Calculated properties

When the (100) facet of gamma-TeO2 (film thickness 6.4 Å) is calculated with SG4, the ionization potential (IP) is 6.34 eV.
When the (11-20) facet of Sn4MgTe5 (#166) (film thickness 8.8 Å) is calculated with revTPSS, the ionization potential (IP) is 4.82 eV.
We ran HSE06 hybrid DFT on a sheet of Ag2MoBr6 (R-3) (2 layers) and found that its ionization potential (IP) is 6.92 eV.
When the (11-20) surface of NaYSSe (R3m) (4.0 Å film) is calculated with DFT-LDA, the ionization potential (IP) is 5.68 eV.
We ran BLYP on the (001) facet of TiHfS4 (#4) (film thickness 12.2 Å) and found that its ionization potential (IP) is 4.99 eV.
When a (001) film of CaMgS2 (about 8 Å thick (on the ordered crystal's own axes)) is calculated with HISS, the ionization potential (IP) is 6.10 eV.
We ran GAM on the (010) facet of GaIn3PSb3 (#8) (film thickness 8.8 Å) and found that its ionization potential (IP) is 4.69 eV.
When a film with its surfaces parallel to the (11-20) planes of CuScO2 (ca. 10 Å thick, outermost scandium exchanged for aluminum) is calculated with HSEsol, the ionization potential (IP) is 6.05 eV.
When the (11-20) surface of CsAuF6 (R-3) (8.0 Å film) is calculated with r2SCAN meta-GGA, the ionization potential (IP) is 9.16 eV.
When the (100) surface of LaSeCl (Pnma) (15.0 Å film) is calculated with DFT (PBEsol), the ionization potential (IP) is 5.74 eV.
We ran PBEsol+D3(BJ) on the (100) facet of BaH2TeO2F4 (#31) (film thickness 4.1 Å) and found that its ionization potential (IP) is 6.80 eV.
When the (010) facet of MgBaSi (#62) (film thickness 11.9 Å) is calculated with HISS+SOC, the ionization potential (IP) is 3.12 eV.
When the (10-10) facet of Mo2VCsO8 (#164) (film thickness 4.9 Å) is calculated with DFT-LDA, the ionization potential (IP) is 5.55 eV.
We ran MS0 on the (100) facet of ZnBe3O4 (#121) (film thickness 10.0 Å) and found that its ionization potential (IP) is 6.87 eV.
We ran DFT (PBEsol) on Pd_Se^{×} in a sheet of PdSeO3 (40-atom supercell) (remark: doubtful) and found that its ionization potential (IP) is 5.24 eV.
When Br substituting for At (2-fold site) in a sheet of LaAt3 (1 in 24) is calculated with SOGGA, the ionization potential (IP) is 5.45 eV.
We ran HSE06 hybrid DFT on the (11-20) facet of BeNaP (#194) (film thickness 5.5 Å) and found that its ionization potential (IP) is 5.01 eV.
We ran optB86b-vdW on an atomically thin sheet of As2S2Se and found that its ionization potential (IP) is 5.76 eV.
We ran GAM on a sheet of AlBiSe (P21/m) (2 layers) and found that its ionization potential (IP) is 4.15 eV.
When the (001) facet of AlCsSe2 (#15) (film thickness 5.5 Å) is calculated with WC, the ionization potential (IP) is 4.74 eV.
When the (11-20) facet of InScN2 (#156) (film thickness 3.6 Å) is calculated with r2SCAN meta-GGA, the ionization potential (IP) is 4.62 eV.
We ran r2SCAN+D3(BJ)-ATM on the (11-20) facet of Al3InAs2Sb2 (#160) (film thickness 8.5 Å) and found that its ionization potential (IP) is 5.22 eV.
When the (110) facet of AlInBP3 (#31) (film thickness 10.5 Å) is calculated with DFT-LDA, the ionization potential (IP) is 4.98 eV.
When the (110) facet of Ge2STe (#11) (film thickness 16.4 Å) is calculated with DFT-LDA, the ionization potential (IP) is 5.07 eV.